First-principles data

DFT-PBEsol run on Cs2AuAs (No. 63) finished: ΔEf = -0.48 eV atom⁻¹
MACE-MPA-0 (machine-learned potential) run on Ag2LiPO4 (No. 82) finished: ΔEf = -1.64 eV atom⁻¹